Simulation summary

## Cu5AgPd2 (I4/mmm, No. 139), point defect Va_{Ag}⁰, 32-atom host supercell, chemical potentials taken from the elemental phases
PET-MAD-S 1.6 (machine-learned potential) results
E_form: 1.0 eV

## TlSbTeO6 (P312, No. 149)
DFT (PBEsol) results
B_0: 57 GPa

## ZrBaAs2O8 (P-3, No. 147), point defect Ti_{As}, substitution level 1/6
DFT (PBEsol) results
substitution energy: -2.7 eV

## CuPd2Fe (100) surface (I4/mmm, No. 139), 7.8 Å thick layer
TASK results
magnetic moment: 1.0 μB per atom